Compound & Space group & System & Functional & Remark & Result \\
\hline
α-lithium antimonide & - & neutral lithium-on-antimony antisite, 24-atom cell & GGA-PBEsol & - & mean outward shift of the defect site's first shell of neighbours 0.086 Å; largest shift of a host atom 0.165 Å \\
ordered Hf0.5Zr0.5C & R-3m, No. 166 & phosphorus atom occupying a carbon lattice site, 1 in 14 & GGA-PBE & doubtful: it includes the strain energy of another functional's geometry & substitution energy 0.21 eV \\
PbSnI4 (lead tin iodide) & P2/m, No. 10 & ultrathin sheet, 1 layer & PET-OMat-S+D3(BJ) (machine-learned potential) & - & formation energy -0.82 eV per atom \\
spinel cadmium aluminate & - & - & HSE06@PBE & - & computed band gap 4.22 eV \\
Rb3Cr2Cl9 (rubidium chromium chloride) & P63/mmc, No. 194 & bromine atom occupying a chlorine lattice site (4-fold site), 1 in 18 & LDA+U & - & net spin moment of the cell 12 μB; largest spin moment on one atom 2.779 μB \\
Fe & Fm-3m & (111) surface, 15.7 Å film & GGA-PBEsol & doubtful & mean distance to the nearest neighbour 2.370 Å; distance between the film's outermost nuclei 13.62 Å; shortest distance between two atoms 2.339 Å \\
CoCu2 & Fm-3m & (110) surface, 3.9 Å film & GGA-PBE & - & surface energy 1.12 J/m² \\
MnRuP2 (manganese ruthenium phosphide) & Pmc21, No. 26 & (010) facet, 18.3 Å film & r²SCAN+rVV10 & - & density of states within about 0.2 eV of the Fermi level 0.495 states/eV per atom; spin polarisation near the Fermi level -25.81 %; largest spin moment on one atom 2.335 μB \\
(100)-oriented ordered Zr0.5Ti0.5O2 surface & I-4m2, No. 119 & 3.9 Å film & LDA+U & doubtful: it includes the strain energy of another functional's geometry & surface energy 0.97 J/m² \\
ordered SrTi0.5Hf0.5O3 & I4/m, No. 87 & - & r²SCAN & doubtful & electron effective mass 0.82 electron masses \\
Co2ICl3 & - & sheet & optB86b-vdW & - & density of states within about 0.4 eV of the Fermi level 0.884 states/eV per atom; spin polarisation near the Fermi level -73.08 %; largest spin moment on one atom 2.442 μB \\
Al4As2PSb & Cm & - & GGA-PBE & - & hole mass (harmonic mean over directions) 0.234 m_e; shear modulus (Hill average) 37.81 GPa; Young's modulus (Hill average) 94.91 GPa; highest zone-centre vibration of the computed cell 399.9 cm⁻¹; energy of mixing from Al4As3Sb and Al4P3Sb in the Cm structure 6.068 meV/atom \\